Simulation summary

## Al(CH3CH(CH2)CH3)3 adsorbed on Al-terminated θ-CuAl2(001) precovered with 15.9 Al per nm², 1.83 nm² cell
rev-vdW-DF2 results
remark: the surface itself rearranges; a bond is so stretched that an adsorbate may be little more than its pieces; an adsorbed state may be short-lived
adsorbate net charge from Bader charge analysis: -0.49 e
adsorption-induced work function change: -0.28 eV
highest unscaled harmonic adsorbate frequency ω_max: 2996 cm⁻¹

## gas-phase reaction NbBr4 → NbBr3 + Br
ωB97M(2)//PBE0-D3(BJ) results
remark: not checked against measurements
ΔH_r(T = 298 K): 340.8 kJ mol⁻¹

## GaN(0001) with a mixed termination of 75% Ga–OH and 25% Ga–H2O, after F replaces 1.0 × 10¹⁴ OH per cm², periodic surface cell, 1.05 nm² in area
r2SCAN+rVV10 results
remark: the polar slab has an unscreened field; the starting surface has a lower form
vacuum level offset between the modified and unmodified surfaces (modified minus unmodified), referenced to the bulk-like region of the slab: 0.16 eV

## the gas-phase dissociation CrH⁺ → Cr⁺ + H
ωB97M-V//ωB97X-D3(BJ) results
remark: not checked against measurements
fragmentation energy at 0 K: 1.50 eV

## the gas-phase dissociation TiF3(NH3) → TiF3 + NH3
PBE0-D3(BJ)//ωB97X-D3(BJ) results
remark: not checked against measurements
bond dissociation energy D_0: 0.99 eV

## GaN (wurtzite), Y content 8.33% of cation sites, (0001) film, in-plane biaxial strain +1%, a single quasi-random Ga44Y4N48 configuration
LDA results
remark: not checked against measurements
a lattice parameter: 3.238 Å
lattice parameter c: 5.138 Å

## fivefold site on the (01-12) surface of GaF3, reaction Ga(CH3)* + F* + Al(CH3)3(g) → Ga(CH3)2* + AlF(CH3)2(g) at a top Ga atom (originally bonded to 5 F), periodic surface cell, 2.01 nm² in area
ωB97M-V//r2SCAN+rVV10 results
remark: not checked against measurements; a state may be metastable
reaction energy for uptake of the ligand: -0.22 eV

## amorphous multicomponent oxide with In, Ga and Zn cations in a mole ratio of 1:3:6, H atom (of a hydroxyl; nearest O at 0.969 and 2.17 Å; its O has Ga at 1.89 Å (which has 4 O), Zn at 2.00 Å (4 O)) at interstitial H (charge +1; as a hydroxyl; nearest metals Ga at 2.4 Å, Zn at 2.4 Å, Ga at 2.6 Å, In at 2.9 Å and Ga at 3.1 Å)
LAK on r2SCAN geometries results
remark: such values missed their lab check, which had only other elements; a learned potential made the glass
nuclear quadrupole coupling constant C_Q of ²H: 0.283 MHz
quadrupolar asymmetry: 0.06

## [MnCl2(OH)(H2O)]⁻ anion in water, tetrahedral, sextet
ωB97M-V/SMD//B3LYP-D4 with no outer waters results
partial charge on Mn from IAO population analysis: 1.32 e
mean q_IAO per Cl ligand: -0.80 e
total IAO partial charge of the H₂O ligand: 0.08 e
hydroxide ligand IAO charge: -0.80 e
most positive H atomic charge (IAO): 0.434 e
spin population on Mn: 4.75

## Al/Rh-terminated RhAl(110) with one Al atom 2.2 Å below the surface replaced by In
rev-vdW-DF2 results
height of the indium atom over the uppermost atoms of the pristine surface: -2.15 Å
off-site displacement of In: 0.03 Å
minimum In–Rh interatomic distance: 2.60 Å
minimum In–Al interatomic distance: 3.01 Å
QTAIM charge of In: 0.60 e
maximum host-atom displacement: 0.13 Å

## [Ti(H3SiO4)2(H2O)4]2+ in water, octahedral, singlet, ligand bound by 2 O, protonated at O ×6; ligand, in any protonation state: silicate
B3LYP-D4/C-PCM with no outer waters results
highest ν_harm: 3813 cm⁻¹

## one adsorbed Ir atom on an W(110) substrate
r2SCAN+rVV10 results
remark: this method missed its lab check on metal adatoms
adsorption energy relative to the free atom (negative = bound): -7.855 eV